Computed values

all-amorphous Hf$_{0.5}$Zr$_{0.5}$O$_2$-on-SiO$_2$ stack, Zr atom (bonded to 7 O at 2.03 to 2.80 Å; 4.9 Å into the amorphous Hf0.5Zr0.5O2 from the interface) in a stack by HSE06 ΔSCF (remark: atoms' shifts narrowly missed their lab check; one small model of the interface) => core-level Zr 3d binding-energy shift (relative to the mean line inside the amorphous Hf0.5Zr0.5O2) -0.26 eV
bixbyite indium(III) oxide, zirconium–nitrogen defect pair (Zr$_{In}$–N$_{O}$), charge 0, on the In site with 6 O at 2.13 to 2.23 Å, atom: Zr with 1 N at 2.07 Å and 5 O at 2.09 to 2.24 Å, part of the defect by r²SCAN ΔSCF (remark: such values missed their lab check, which had only other elements) => core-level Zr 3d binding-energy shift (relative to Zr on In's site at charge +1) -0.92 eV, initial-state part of the Zr 3d shift (relative to Zr on In's site at charge +1) -0.76 eV, final-state (screening) part of the Zr 3d shift (relative to Zr on In's site at charge +1) -0.16 eV
monoclinic ZrO2 [P21/c], interstitial H, charge +1, atom: Zr with 7 O at 2.04 to 2.25 Å, 2.7 Å from the defect by PBEsol ΔSCF on r²SCAN geometries (remark: such values missed their lab check, which had only other elements) => core-level Zr 3d binding-energy shift (relative to the perfect crystal) 0.34 eV
monoclinic HZO [Pc], scandium substitutional on hafnium, polar orthorhombic phase, Hf and Zr in alternate (001) planes, charge -1, atom: Zr with 7 O at 2.01 to 2.28 Å, 3.7 Å from the defect by HSE06 ΔSCF on r²SCAN geometries (remark: such values missed their lab check, which had only other elements) => core-level Zr 3d binding-energy shift (relative to the perfect crystal) -0.23 eV
alpha-quartz silica [P3$_2$21], hydrogen–zirconium defect pair (H$_{i}$–Zr$_{Si}$), charge -1, atom: Zr with 1 H at 1.92 Å and 4 O at 1.96 to 2.00 Å, part of the defect by r²SCAN ΔSCF (remark: such values missed their lab check, which had only other elements) => core-level Zr 3d binding-energy shift (relative to Zr on Si's site at charge 0) -1.73 eV, initial-state part of the Zr 3d shift (relative to Zr on Si's site at charge 0) -1.50 eV, final-state (screening) part of the Zr 3d shift (relative to Zr on Si's site at charge 0) -0.23 eV
monoclinic hafnia [P2$_1$/c], oxygen–zirconium defect pair (O$_{i}$–Zr$_{Hf}$), charge +2, atom: Zr with 7 O at 2.05 to 2.41 Å, part of the defect by HSE06 ΔSCF on r²SCAN geometries (remark: such values missed their lab check, which had only other elements) => core-level Zr 3d binding-energy shift (relative to Zr on Hf's site at charge 0) 0.63 eV
ZrO2/SiO2 on Si(001), Zr atom (bonded to 8 O at 2.09 to 2.48 Å; 2.2 Å into the amorphous ZrO2 from the SiO2/ZrO2 interface nearest the channel's upper face) in a stack by PBEsol ΔSCF on HSE06 geometries (remark: atoms' shifts narrowly missed their lab check; one small model of the interface; a final state kept from drawing electrons into an empty level) => core-level Zr 3d binding-energy shift (relative to the mean line inside the amorphous ZrO2) 0.32 eV, initial-state part of the Zr 3d shift (relative to the mean line inside the amorphous ZrO2) 0.32 eV, final-state (screening) part of the Zr 3d shift (relative to the mean line inside the amorphous ZrO2) 0.00 eV
monoclinic ZrO2(001) on amorphous SiO2, Zr atom (bonded to 7 O at 2.06 to 2.25 Å; 6.3 Å into the monoclinic ZrO2 from the interface) in a stack by PBEsol ΔSCF on HSE06 geometries (remark: atoms' shifts narrowly missed their lab check; one small model of the interface) => core-level Zr 3d binding-energy shift (relative to the mean line inside the monoclinic ZrO2) -0.06 eV, initial-state part of the Zr 3d shift (relative to the mean line inside the monoclinic ZrO2) -0.07 eV, final-state (screening) part of the Zr 3d shift (relative to the mean line inside the monoclinic ZrO2) 0.01 eV
metal-insulator-metal stack (amorphous ZrO$_2$, TiN(001) electrodes, O excess of 5.2 atoms/nm²), Zr atom (bonded to 6 O at 1.91 to 2.21 Å; 3.2 Å into the amorphous ZrO2 from the electrode's outer plane) in a stack by PBEsol ΔSCF on r²SCAN geometries (remark: atoms' shifts narrowly missed their lab check; one small model of the interface; the shift's zero is unsure by a few tenths of an eV) => core-level Zr 3d binding-energy shift (relative to the mean line 3 to 5.5 Å from the metal in the amorphous ZrO2) -0.48 eV, initial-state part of the Zr 3d shift (relative to the mean line 3 to 5.5 Å from the metal in the amorphous ZrO2) -0.56 eV, final-state (screening) part of the Zr 3d shift (relative to the mean line 3 to 5.5 Å from the metal in the amorphous ZrO2) 0.08 eV
Pt(111)/a-ZrO$_2$/Pt(111), Zr atom (bonded to 6 O at 1.99 to 2.43 Å and 1 Pt at 3.26 Å; 2.9 Å into the amorphous ZrO2 from the electrode's outer plane) in a stack by PBEsol ΔSCF on r²SCAN geometries (remark: atoms' shifts narrowly missed their lab check; one small model of the interface; the shift's zero is unsure by a few tenths of an eV) => core-level Zr 3d binding-energy shift (relative to the mean line 3 to 5.5 Å from the metal in the amorphous ZrO2) -0.37 eV, initial-state part of the Zr 3d shift (relative to the mean line 3 to 5.5 Å from the metal in the amorphous ZrO2) -0.20 eV, final-state (screening) part of the Zr 3d shift (relative to the mean line 3 to 5.5 Å from the metal in the amorphous ZrO2) -0.17 eV
Hf0.5Zr0.5O2/SiO2 on Si(001), Zr atom (bonded to 7 O at 1.96 to 2.42 Å; 0.3 Å into the amorphous SiO2 from the SiO2/Hf0.5Zr0.5O2 interface nearest the channel's lower face) in a stack by r²SCAN ΔSCF on HSE06 geometries (remark: atoms' shifts narrowly missed their lab check; one small model of the interface; a final state kept from drawing electrons into an empty level; includes this model's interface dipole) => core-level Zr 3d binding-energy shift (relative to the mean line inside the amorphous Hf0.5Zr0.5O2) 0.08 eV
all-amorphous ZrO$_2$-on-Al$_2$O$_3$ stack, Zr atom (bonded to 6 O at 1.97 to 2.25 Å; 6.0 Å into the amorphous ZrO2 from the interface) in a stack by r²SCAN ΔSCF on HSE06 geometries (remark: atoms' shifts narrowly missed their lab check; one small model of the interface) => core-level Zr 3d binding-energy shift (relative to the mean line inside the amorphous ZrO2) -0.14 eV